Computed values

a-SiO2 surface at a coverage of 4.1 OH/nm², band of the Si-O stretch of OH bonded to Si (mixed with the motion of the slab's own bonds; Si-O stretch of O bonded to Hf and Si; one mode per cell) at the reacting site before the step O-H* + (O)2HfCl2* → (O)3HfCl* + HCl (earlier: HfCl4 binds at O-H and loses Cl as HCl, then the grafted group loses Cl as HCl to another O-H), cell area 1.5 nm²; r2SCAN+rVV10 (remark: one small patch, and a learned potential made the glass); ⟨d⟩ of the stretching bonds: 1.602 Å; bond-parallel Cartesian force constant k∥ between the two bonded atoms: 30.9 eV/Å²; fraction of the band's vibrational character from the assigned motion: 43 %